Zn solute at the bcc Mo Σ3 (110) twist boundary (substituted for Mo, areal solute concentration 1.19 atoms/nm²) was studied in r2SCAN, where its closest Zn-Mo approach equals 2.69 Å, its Bader-analysis charge state of the zinc solute (negative = electrons gained) equals -0.20 e and its segregation-induced normal expansion of the grain boundary, relative to the undecorated boundary equals -0.02 Å.